Calculated properties

Q: What does HSE06 ΔSCF on r²SCAN+rVV10 geometries give for a Si atom (bonded to 2 H and 2 Cl) of intact adsorbed SiH2Cl2 on clean AlN(10-10) (coverage 1.08 per nm²) (remark: not checked against measurements; at best metastable, as a reacted form is lower; less sure, as electrons probably drifted into a level that the hole pulls down)?
A: The Si 2p3/2 core-level shift relative to Si bonded to 2 H and 2 Cl in gas-phase SiH2Cl2 is -0.32 eV.

Task: estimate the ωB97M-V//PBE0-D3(BJ) result for the gas-phase reaction Bi(NEt2)3 + H2O → Bi(NEt2)2(OH) + HNEt2 (remark: not checked against measurements; the reactants first form a complex; the barrier from the reactants' complex may be much higher).
Answer: apparent enthalpy barrier of the single step at 298 K, relative to infinitely separated reactants -1.9 kJ/mol, ΔG^‡ at 298 K, 1 bar for one step, referenced to isolated reactants 45 kJ/mol, ΔG^‡ at 500 K, 1 bar for one step, referenced to isolated reactants 77 kJ/mol and ΔG^‡ at 700 K, 1 bar for one step, referenced to isolated reactants 109 kJ/mol

Q: What does ωB97M-V//r²SCAN+rVV10 give for the HfCl4 adsorption complex on OH-covered amorphous HfO2, with 6.7 OH groups/nm² (coverage 0.84 per nm², intact) (remark: not checked against measurements; one small patch, and a learned potential made the glass)?
A: The E_ads (negative for stable adsorption) is -3.01 eV.

Q: What does CCSD(T) with measured sublimation enthalpies give for the reaction MoH2Cp2(g) + 7 CH3OH(g) → Mo(s) + 7 CO(g) + 10 CH4(g)?
A: The enthalpy change of the reaction at 298 K is -4.12 eV.

Task: estimate the LAK on r²SCAN geometries result for an O atom (neighbours Ga at 1.80 Å (which has 3 O), Zn at 1.90 Å (4 O), In at 2.12 Å (5 O); 2.81 Å from the defect) at an O vacancy holding one H (charge +1; as H on metal; the missing O was bonded to 2 Ga and 1 Zn; nearest metals Ga at 1.8 Å, Ga at 1.9 Å, Zn at 2.6 Å, Zn at 3.0 Å and Zn at 3.2 Å) in low-density amorphous InGaZnO4 (5.24 g/cm³) (remark: such values missed their lab check; a learned potential made the glass).
Answer: C_Q(¹⁷O) -4.12 MHz and EFG asymmetry parameter η 0.62

Q: What does HSE06 ΔSCF on r²SCAN+rVV10 geometries give for a Cl atom (bonded to Ta; accepting 2 H bonds from O; one of 5 alike) of intact adsorbed TaCl5 on hydroxylated α-Al2O3(0001) (15.3 bridging OH/nm²) (coverage 0.73 per nm²) (remark: not checked against measurements; a bond of the surface opens)?
A: The ΔEb(Cl 2p3/2) relative to the Ta-bound Cl site in an isolated TaCl5 molecule (2.32 Å from its non-H neighbor) is -2.32 eV.

Q: What does PBEsol ΔSCF on r²SCAN+rVV10 geometries give for a surface N atom (bonded to 2 H and 2 Si; donating 2 H bonds to N; 1.4 Å below the adsorbate-free surface's top heavy atom) beside the adsorbed product of the step N-TaCl4* + NH3 → N-TaCl3(NH2)* + HCl (earlier: TaCl5 binds at N-H and loses Cl as HCl) on NH2- and NH-covered beta-phase Si3N4(0001) (6.0 and 6.0 per nm², respectively) (coverage 0.67 per nm²) (remark: its lab check passed, but had no case like this; the product may have lower forms)?
A: The BE(N 1s) relative to E_vac of the surface prior to adsorption (single-line experimental calibration) is 402.76 eV and the N 1s CLS relative to the substrate component is 2.21 eV.

Q: What does HSE06 (relaxed in HSE06) give for one extra H2O molecule (intact or dissociated into two OH groups) in amorphous In-Ga-Zn-O (In:Ga:Zn = 10:1:1) (at a site beside a void where it rests at charge 0 as two hydroxyls, with O bonded to In at 2.24 Å, In at 2.24 Å, In at 2.25 Å, and O bonded to Zn at 1.95 Å, In at 2.15 Å) (remark: a learned potential made the glass; not checked against measurements, and a related check on crystals missed; one site in one model)?
A: The E(2 OH) − E(intact molecule) is -0.31 eV.